DFT results

When Os on Ge's site in rutile GeO2 in P42/mnm (charge +1, spin 3/2, about D2h symmetry, nucleus: Ge with 6 O at 1.84 to 1.91 Å, 2.94 Å from the atom with the most spin, mean of 2 alike) is calculated with DD-PBE0 on HSE06 geometries (remark: the ground state is unsure), the ⁷³Ge NQCC (eQV_zz/h) is 14.6 MHz and the spin density integrated over the atom's Voronoi cell is 0.014 electrons.